Crystal; Symmetry; Theory; Computed minimum direct energy gap [eV]
Sr3Mn2As2F4; R-3m, no. 166; DFT (r2SCAN); 1.11